| Compound | Space group | System | Method | Remark | Result |
|---|---|---|---|---|---|
| InGaZnO₄ | P2/m | zinc-on-indium antisite, with an ordered cation distribution, In sublattice site surrounded by 6 O at 2.19 Å on average, net spin moment 2 μB when the charge is +1 and 1 μB when it is 0 | HSE06 | - | mass-weighted displacement ΔQ between charge states +1 and 0 2.57 amu^½ Å; largest single-atom relaxation between charge states +1 and 0 0.11 Å |
| gas-phase dissociation PHMe → PMe + H | - | - | PBE0-D3(BJ)//ωB97X-D3(BJ) | not checked against measurements | bond cleavage energy at 0 K 3.11 eV |
| GaMe3 adsorbed on bare Rh(111) | - | coverage 1.01 per nm², reacted: split into GaCH3 (on Rh) and 2 × CH3 (on Rh), 2 Ga-C bonds opened | r²SCAN+rVV10 | - | non-local van der Waals contribution to the adsorption energy -0.67 eV |
| bare Ru(0001) slab | - | reaction MoO2Cl2 → MoO2Cl2* (between the inhibitors) at a full inhibitor layer of trimethoxy(propyl)silane (bound by Si(nPr)(OMe)3 → SiC6H15O3* + ½ H2; 1.9 per nm²), surface cell area 1.57 nm² | optB88-vdW//r²SCAN+rVV10 | not checked against measurements; the adsorbed precursor is ionized, so this holds only at about one per cell; the inhibitors move aside, over an unknown barrier; the top may be a constrained point on the way into the layer | activation barrier from the adsorbed state 0.61 eV |